DFT results

When a neutral Sc atom on Al's site in bare AlN(0001)-2×2 surface with Al adatoms (cell cross-section 1.00 nm² parallel to the surface) is calculated with RPBE//r2SCAN+rVV10 (remark: r2SCAN+rVV10 missed its lab check; includes a rearrangement of the surface), the segregation energy from layer 5 to the adatom position, negative if favorable is 0.44 eV.